Simulation summary

At the r²SCAN level, V9Mo (C2/m) shows a mean Bader basin volume (V) of 13.0 Å³ and a mean Bader basin volume (Mo) of 19.5 Å³.

According to r²SCAN, RbCmO₂ (No. 166) has a mean Bader basin volume (Rb) of 24.0 Å³, a mean Bader basin volume (Cm) of 18.0 Å³ and a mean Bader basin volume (O) of 15.8 Å³.

According to r²SCAN, LaRhP₂ (No. 166) has a mean Bader basin volume (La) of 20.5 Å³, a mean Bader basin volume (Rh) of 16.8 Å³ and a mean Bader basin volume (P) of 18.8 Å³.

At the r²SCAN+rVV10 level, C₄H₁₂F₃FeN₂O₄S (No. 2) shows a mean Bader basin volume (N) of 10.0 Å³, a mean Bader basin volume (H) of 4.4 Å³, a mean Bader basin volume (Fe) of 7.3 Å³, a mean Bader basin volume (C) of 7.9 Å³, a mean Bader basin volume (O) of 16.3 Å³ and a mean Bader basin volume (S) of 3.6 Å³.